Simulation summary

Calculations on CaYPTe (space group R3m) with r²SCAN yield a Debye temperature from elastic wave velocities of 334.3 K. With r²SCAN, we obtain for RbCoO2 (space group P63/mmc) a Debye temperature from elastic wave velocities of 539.2 K. With PBEsol, we obtain for Sr₂ZnPAs (space group Cmc2₁, No. 36) a Debye temperature from elastic wave velocities of 291.0 K. Calculations on Cu₂CdGeS₃Se (space group Cm, No. 8) with HSE06 yield a Debye temperature from elastic wave velocities of 293.2 K. With optPBE-vdW, we obtain for GaAl₂Sb₃ (space group P3m1, No. 156) a Debye temperature from elastic wave velocities of 265.4 K. With r²SCAN, we obtain for MnIrCoSn (space group F-43m) a Debye temperature from elastic wave velocities of 331.7 K. With SevenNet-0 (machine-learned potential), we obtain for Ga₃AlNP₃ (space group Amm2, No. 38) a Debye temperature from elastic wave velocities of 354.2 K. Calculations on Sr₂Ca₃Pt₂ (space group C2/m, No. 12) with r²SCAN yield a Debye temperature from elastic wave velocities of 181.1 K.